First-principles data

tetragonal CuGa₂SbS₂ (I4̄m2) by PET-MAD-S 1.6 (machine-learned potential) → bulk modulus B0 65 GPa
monoclinic lutetium tantalum sulfide (LuTaS₄) (P2/m) by HSE06+D3(BJ) → bulk modulus B0 45 GPa
tetragonal hafnium tungsten nitride (HfW₃N₂) (P4mm) by HSE06 → bulk modulus B0 328 GPa
orthorhombic dihafnium silicide (Hf₂Si) (Pnma) by SevenNet-0 (machine-learned potential) → bulk modulus B0 137 GPa
tetragonal aluminum ruthenium nickel carbide (AlRuNi₂C) (P4/mmm) by MACE-MPA-0 (machine-learned potential) → bulk modulus B0 187 GPa
rhombohedral yttrium indium selenide (YInSe₃) (R3m) by rev-vdW-DF2 → bulk modulus B0 34 GPa
orthorhombic Mn-Fe-Pt-Co compound MnFe₄Pt₃Co₄ (Pmmm) by PBEsol (remark: doubtful: it relaxed to a cell whose proportions differ from the given one's by over 8%) → bulk modulus B0 206 GPa
rhombohedral yttrium chromium aluminum oxide (YCr₂AlO₆) (R3) by PBEsol → bulk modulus B0 202 GPa
cubic Zr-Pd compound ZrPd₃ (Pm3̄m) by PET-OMAD-S (machine-learned potential) → bulk modulus B0 178 GPa
orthorhombic Ta-Ir-Co-Ni compound Ta₂IrCo₃Ni₂ (Cmmm) by r2SCAN → bulk modulus B0 259 GPa
monoclinic lutetium scandium gallium nitride (Lu₂Sc₃GaN₆) (Pm) by PET-OMAD-S (machine-learned potential) → bulk modulus B0 194 GPa
tetragonal Sc-Pd-Ni compound Sc₃PdNi₂ (P4/mmm) by MACE-MPA-0 (machine-learned potential) → bulk modulus B0 107 GPa
SrPdCl6 (R-3) by r2SCAN → bulk modulus B0 26 GPa
monoclinic Cu₂HgSnS₃Se (Cm) by PET-OMAD-S (machine-learned potential) → bulk modulus B0 68 GPa
triclinic Fe-Co-Pd compound FeCo₃Pd (P1̄), P1̄ atomic arrangement with 62% mixed pairs by EAM (force field) → bulk modulus B0 166 GPa
orthorhombic Cs₃H₂F (Cmmm) by SevenNet-0 (machine-learned potential) → bulk modulus B0 7 GPa
tetragonal lead tin zinc sulfide (Pb₂SnZnS₄) (P4/mmm) by PET-MAD-S 1.6 (machine-learned potential) → bulk modulus B0 52 GPa
tetragonal Zr-Mo-Ga compound Zr₄MoGa (P4/mcc) by PBEsol → bulk modulus B0 122 GPa
triclinic Mg₂MnAs₂O₈ (P1̄) by PET-OMat-S (machine-learned potential) → bulk modulus B0 69 GPa
face-centered cubic gold by r2SCAN → bulk modulus B0 155 GPa; vs expt.: bulk modulus = 167 GPa (fcc, 298 K)
tetragonal ordered Mg₀.₂₅Zn₀.₇₅Ni (P4/mmm), constrained to the MgPd₄Zn₃ lattice by MACE-MPA-0 (machine-learned potential) → bulk modulus B0 46 GPa
tetragonal Sc-Ti-Pd compound Sc₂TiPd (P4/mmm) by MACE-MPA-0 (machine-learned potential) → bulk modulus B0 80 GPa
tetragonal Mg-Pd-Al compound MgPd₅Al₂ (I4/mmm) by PET-MAD-S 1.6 (machine-learned potential) → bulk modulus B0 124 GPa
rhombohedral magnesium gallium aluminum oxide (Mg₂GaAl₃O₈) (R3m) by PBEsol → bulk modulus B0 188 GPa